orthorhombic yttrium cobalt ruthenium phosphide (Y2CoRu3P4) [C222], -1% (001) biaxial strain | GGA-PBEsol | volume: 14.6 Å³/atom
cubic ZrCu2Zn intermetallic [Fm-3m] | PET-MAD-S 1.6 (machine-learned potential) | formation energy: -0.26 eV/atom
triclinic ordered LiIn0.5Ga0.5Se0.5Te1.5 [P1], at p = 6 GPa | HSE06 hybrid DFT | lowest optical phonon at the zone centre (negative if imaginary): 44.56 cm⁻¹
tetragonal MgLaSn intermetallic [I4/mmm] | SCAN (remark: doubtful: the average over energy may be far from the value at the Fermi level itself, and can even change the other way) | density of states within about 0.2 eV of the Fermi level: 0.481 states/eV per atom
rhombohedral MgSn2 intermetallic [R-3m] | PET-OMAD-S (machine-learned potential) (remark: without LO-TO splitting) | highest zone-center phonon frequency: 205 cm-1
cubic niobium cobalt silicide (NbCoSi) [F-43m] | DFT-LDA | hole mass (harmonic mean over directions): 0.522 m_e | shear modulus (Hill average): 118.4 GPa | Young's modulus (Hill average): 301.2 GPa | elastic constant C11: 381.3 GPa | elastic constant C12: 140.0 GPa
tetragonal yttrium cobalt nickel boride (YCo2NiB) [P4/mmm] | HISS (remark: doubtful: a missing or small moment may come from starting with too little spin, or none; without LO-TO splitting) | highest zone-center phonon frequency: 621 cm-1
orthorhombic titanium indium boride (Ti3InB4) [Pmmm] | r2SCAN meta-GGA | density of states within about 0.2 eV of the Fermi level: 0.384 states/eV per atom
tetragonal Ga2CO [I-42d] | DSH | calculated smallest direct gap: 3.146 eV
CuAl2-type In2Ag, -3% (110) biaxial strain | TM | density of states within about 0.2 eV of the Fermi level: 0.368 states/eV per atom | mean in-plane stress, positive in tension: -2.600 GPa
In2AlSb3 [C2221] | r2SCAN meta-GGA | formation energy: -0.25 eV/atom
trigonal GeSi10C [P3m1], -2% (0001) biaxial strain | GGA-PBEsol (remark: without LO-TO splitting) | highest zone-center phonon frequency: 717 cm-1
cubic TaNiCo4 intermetallic [F-43m] | WC | density of states within about 0.2 eV of the Fermi level: 1.755 states/eV per atom | spin polarisation near the Fermi level: -65.97 % | largest spin moment on one atom: 1.057 μB
tetragonal tin lead silicide (Sn2PbSi) [I-42d] | DFT-LDA | formation energy: 0.15 eV/atom
tetragonal LaSc2In intermetallic [P4/mmm], in the LaY2In lattice | GGA-PBEsol | mean distance to the nearest neighbour: 3.270 Å | mean distance from the Sc site to its 13 nearest neighbours: 3.490 Å
MoN [P63/mmc], +2.4% biaxial strain in the (10-10) plane, other dimensions held | LAK | density of states within about 0.2 eV of the Fermi level: 0.368 states/eV per atom
YAlP2 [P3m1] | HSE06@PBE | calculated smallest direct gap: 2.459 eV
trigonal Sr3SSe2 [P-3m1] | M06-HF | calculated smallest direct gap: 8.183 eV
rhombohedral ordered Mg0.25Cd0.75Se0.25Te0.75 [R3m] | PET-OMat-S (machine-learned potential) | elastic constant C44: 11.89 GPa | Poisson's ratio (Hill average): 0.332 | longitudinal speed of sound in a polycrystal: 3.286 km/s | transverse speed of sound in a polycrystal: 1.647 km/s | elastic Debye temperature: 169.8 K
tetragonal BaSb2O6 [P4/mmm], -1% (001) biaxial strain | r2SCAN meta-GGA | lattice constant a: 3.908 Å | lattice constant c: 8.131 Å | density: 6.376 g/cm³ | mean distance to the nearest neighbour: 2.053 Å | shortest distance from Sb to its first shell of neighbours: 1.890 Å | longest distance from Sb to its first shell of neighbours: 2.175 Å
triclinic ordered Mg0.5Zn0.5SnP1.5Sb0.5 [P1] | r2SCAN meta-GGA | lattice constant a: 5.898 Å | lattice constant b: 5.953 Å | lattice constant c: 7.180 Å | density: 4.353 g/cm³ | mean distance to the nearest neighbour: 2.481 Å
tetragonal ordered K0.75Rb0.25MgBi [I4mm] | HSE06 hybrid DFT | highest zone-centre vibration of the computed cell: 250.9 cm⁻¹ | energy of mixing from RbMgBi and KMgBi in the P4/nmm structure: 1.575 meV/atom
Bi2S2Se [R-3m], +1.6% uniaxial strain along [1-100], other dimensions held | rVV10 | lowest optical phonon at the zone centre (negative if imaginary): 39.54 cm⁻¹
tetragonal Ti4ZrRh intermetallic [P4/mmm] | r2SCAN meta-GGA | resistivity from phonons at 300 K (in the basal plane): 32.54 μΩ cm | resistivity from phonons at 300 K (along c): 83.14 μΩ cm | electron-phonon coupling constant λ: 0.538 | electrons' mean free path at 300 K: 3.672 nm